Calculated properties

* wurtzite ZnO (P63mc), Na on Zn's site next to S on O's site, charge 0, spin 1/2, about C3v symmetry, nucleus: Na with 4 O at 2.13 to 2.54 Å and 1 S at 2.60 Å, part of the defect, 2.6 Å from the atom with the most spin: HSE (remark: this charge is never the stable one; the isotropic part lacks core polarization) isotropic part of the sodium-23 hyperfine tensor -9.95 MHz, ²³Na axial hyperfine parameter b (with A∥ = a + 2b) 4.79 MHz
* otherwise H-covered Si(001)-(2×1) with SB steps (rebonded), reaction GeCl4(g) → GeCl3* + Cl* (dissociative adsorption) at the two atoms of the upper terrace's last dimer (bare Si and bare Si), A = 4.73 nm² per surface cell: transition-state theory on HSE06-D3(BJ)//r2SCAN+rVV10 (remark: r2SCAN+rVV10 missed its lab check on barriers) lg(r/s⁻¹) per free surface site, gas → TS, 1 Torr, 400 °C 3.6, lg(r/s⁻¹) per free surface site, gas → TS, 1 Torr, 600 °C 3.2, lg(r/s⁻¹) per free surface site, gas → TS, 1 Torr, 800 °C 3.0, lg(r/s⁻¹) per free surface site, gas → TS, 1 Torr, 1000 °C 2.9, log10[k(400 °C)/s⁻¹], starting from the adsorbed state 10.9, log10[k(600 °C)/s⁻¹], starting from the adsorbed state 11.2
* monoclinic HfO2(-111) hydroxylated to 2.3 bridged and 2.3 terminal OH groups/nm², C atom (bonded to N and 3 C) of intact adsorbed tBuNH2, 0.76 nm⁻² coverage: r2SCAN ΔSCF on r2SCAN+rVV10 geometries (remark: its lab check passed, but had no case like this) binding energy E_b of the carbon 1s level with respect to the vacuum level of the surface without adsorbates (calibrated to one measured line) 291.27 eV
* gas-phase abstraction step Al(CH3CH(CH3)O)(CH3)2 + F → Al(CH3C(CH3)O)(CH3)2 + HF: ωB97M-V//ωB97X-D3(BJ) (remark: this method missed its lab check on activation energies; the saddle lies below the separated products) ΔH‡ (298 K, doublet path, vs. separated reactants) -240.2 kJ/mol